- Cu3VSe2S2 (Cmm2, no. 35): r2SCAN Kurtz–Perry effective second-harmonic generation coefficient d_KP 6.08 pm/V, maximum SHG coefficient d for parallel pump and harmonic polarizations 9.60 pm/V, nonlinear optical Miller delta δ_M 0.024 pm/V
- BaCa2(PO4)2 (R-3, no. 148): r2SCAN clamped-ion dielectric permittivity ε(∞) 3.04, ionic contribution to the dielectric constant 9.56, index of refraction (n) 1.74, Δn 0.013, sub-gap reflectivity R 0.073, high-frequency polarizability α_∞ 15.8 Å³ per formula unit
- La2O2S (P63/mmc): r2SCAN one-dimensional rms displacement of La atoms at 0 K 0.032 angstrom, one-dimensional rms displacement of O atoms at 0 K 0.059 angstrom, one-dimensional rms displacement of S atoms at 0 K 0.052 angstrom
- GdBi2AuO6 (P2/m, no. 10): r2SCAN rms displacement of Au along the a axis at 298 K 0.080 angstrom, b-axis RMS displacement of Au at 298 K 0.067 angstrom, root-mean-square displacement of gold along the c axis at 298 K 0.069 angstrom, rms displacement of O along the a axis at 298 K 0.099 angstrom, b-axis RMS displacement of O at 298 K 0.083 angstrom, root-mean-square displacement of oxygen along the c axis at 298 K 0.089 angstrom